r²SCAN ΔSCF on r²SCAN+rVV10 geometries gives a C atom (in C2H6Ga; bonded to 3 H and Ga; one of 2 alike) of the adsorbed product of the step GaMe3 → GaMe2* + Me* on bare Al(111) (coverage 0.91 per nm²) (remark: its lab check passed, but had no case like this; the product may have lower forms) a C 1s binding energy (referenced to the Fermi level, calibrated to one measured line) of 283.43 eV.
HSE06-D3(BJ)//r²SCAN+rVV10 predicts that the ligand transfer F* + SiF2Cl2 → Cl* + SiF3Cl, which hands Cl to a top Hf atom (originally bonded to 5 F and 3 O) on F-terminated m-HfO<sub>2</sub>(-111) (18.3 F nm⁻²) (1.31 nm² slab cell) (remark: not checked against measurements; other bonds change too; the product has a lower form; the starting site has a lower form; the surface is metastable, as it has a lower form) has a reaction energy ΔE = E(separated products) − E(separated reactants) of 0.62 eV and a desorption energy (E<sub>des</sub>) of the gas-phase product of 0.78 eV.
rev-vdW-DF2 predicts that subsurface hydrogen occupying an interstitial position in Mo(111) (most stable subsurface site within 2.15 Å of the surface, 1.9 H per nm²) has a lowest of three vibrational eigenfrequencies with only the H atom free to move of 971 1/cm, a H vibrational frequency (second highest of three modes, frozen lattice) of 1332 1/cm and a frozen-host frequency of the hardest of the three vibrational modes of the hydrogen atom of 1462 1/cm.
ωB97X-D3(BJ) gives an intermediate in the gas-phase ligand-exchange reaction YCl<sub>3</sub> + AlH(CH<sub>3</sub>)<sub>2</sub> → YHCl<sub>2</sub> + Al(CH<sub>3</sub>)<sub>2</sub>Cl (singlet state, old and new bonds both present) an interatomic distance R(Y-Cl) for the bond cleaved during the reaction of 2.57 Å, an Y-Cl MBO (bond broken on reaction) of 0.63, an interatomic distance R(Al-H) for the bond cleaved during the reaction of 1.71 Å, an Al-H MBO (bond broken on reaction) of 0.45, an Y–H separation for the bond created by the reaction of 2.10 Å and an Y–H Mayer BO (bond made in the reaction) of 0.48.
rev-vdW-DF2 predicts that an ordered monolayer of the carboxylic acid C9H18O2 (R-COOH → RCOO* + ½ H2, R = octyl) on bare Rh(111) substrate (5.36 molecules/nm², 1 per cell) (remark: this kind of calculation missed its lab check; such tilts were far too large) has an angle between the chain axis and the surface normal of 7 °.
DFT-PBEsol gives cubic ruthenium silicide RuSi (Pm-3m, No. 221) ([221] tensile deformation with full transverse and shear relaxation) (remark: past the first instability in r2SCAN) a true stress at 22.5% tensile strain of 23.2 GPa, a true stress at 25% tensile strain of 23.3 GPa, a true stress at 27.5% tensile strain of 23.2 GPa, a true stress at 30% tensile strain of 22.9 GPa and a true stress at 32.5% tensile strain of 22.7 GPa.
hybrid DFT (HSE06) predicts that carbon on the silicon site near the interface of SiO<sub>2</sub> with the polar faces of 4H-SiC (model 3) (a-SiO<sub>2</sub>/4H-SiC(0001) Si-face, interface 1, 4.1 Å into the a-SiO<sub>2</sub>, site bonded to 4 O) (remark: one site in one model) has a total spin moment in charge state 0 of 0.00 Bohr magnetons, a shortest bond length of the C atom, to O, charge state 0 of 1.201 Å and a q<sub>IAO</sub>(C), charge state 0 of 0.74 e.
optB86b-vdW on r²SCAN geometries gives Al solute in cubic nickel silicide NiSi<sub>2</sub> (Fm-3m, No. 225) (Δμ<sub>i</sub> ≤ 0 and vacancy E<sub>f</sub> ≥ 0 as the only bounds on the rich limits, no limits from other compounds) (remark: not checked against measurements) an activation energy for interstitial diffusion at equilibrium under Ni-rich conditions, referenced to the most stable site of 5.69 eV and an activation energy for interstitial diffusion at equilibrium under Si-rich conditions, referenced to the most stable site of 5.19 eV.
DFT-PBEsol gives a free-standing (0001) slab, 0.79 nm thick, of hexagonal Co (P6<sub>3</sub>/mmc, No. 194) (4 atomic layers thick, top surface covered by an ordered oxygen overlayer at 9.6 atoms nm⁻²) an optimized spacing between layers 1 and 2, counted from the top surface of 1.976 Å, an optimized spacing between layers 2 and 3, counted from the top surface of 2.019 Å and an optimized spacing between layers 3 and 4, counted from the top surface of 1.924 Å.
DD-PBE0 on HSE06 geometries gives silicon-site niobium (Nb<sub>Si</sub>) in zinc-blende Si<sub>0.5</sub>Ge<sub>0.5</sub> (F-43m, No. 216) (an ordered alloy, charge 0, spin 1/2, about D2d symmetry, nucleus: Nb with 4 Ge at 2.54 Å, part of the defect and with the most spin) (remark: transition-metal guests' couplings missed their lab check; much of the isotropic part may be the PAW potential's error; the PAW potential put a test molecule's isotropic part far off; the orbital term is left out, and may be large) a ⁹³Nb isotropic hyperfine coupling constant of -12.9 MHz.
r²SCAN + one-dimensional multiphonon theory with HSE06 coupling predicts that a vacancy of Ti in tetragonal SrTiO3 (I4/mcm) (net spin 1 μB at charge -3 and 0 μB at charge -4) (remark: one charge is never the lowest (negative U); one charge would lose its carrier to a band; depends on the cell's size; may include a distortion of the host itself; such values missed their lab check badly, and real capture can be far faster) has a σ<sub>n</sub>(T = 300 K) for direct multiphonon capture of an electron at a defect of charge -3 of 6.3e-18 cm².
DFT (r2SCAN) gives Si on Al's site next to a vacancy of Al in alpha-Al2O3 (R-3c) (charge +1, C3 symmetry, atom: the defect's Si, with 6 O as neighbours) (remark: the ground state's spin is unsure) an Einstein wavenumber ν̃_E in the stiffest direction with the remaining atoms held fixed of 503 1/cm, an Einstein wavenumber along the intermediate principal axis (all other atoms fixed) of 492 1/cm and an Einstein wavenumber along the softest principal axis (all other atoms fixed) of 461 1/cm.